gold grain-boundary diffusion along the CSL Σ5 (210)[001] symmetric tilt boundary in face-centred cubic copper was studied in r2SCAN (remark: this method missed its lab check), where its Q = E_f + Em along [001] (E_f = 0 if no defect must form) equals 1.30 eV, its Q = E_f + Em along [12̄0] (E_f = 0 if no defect must form) equals 1.30 eV, its activation energy difference relative to bulk diffusion, along the easiest direction equals -0.50 eV and its activation energy in the easiest direction minus the bulk value, plus the segregation energy equals -1.11 eV.